TiCo8 in I4/mmm by PBEsol => heat of formation -0.1 eV/atom
CoPd₂(001) in Immm, 8.1 Å slab by BLYP => net magnetization 0.9 μB/atom
Sc₂Bi₂Sb₂Te₉ in Cm, two-dimensional structure, 1-layer by rVV10 => heat of formation -0.4 eV/atom
WSeTe in Pmmn, neutral Te vacancy defect, 24-atom host supercell by r2SCAN => calculated largest Eg near the Fermi energy 0.551 eV, calculated HOMO-LUMO gap 0.551 eV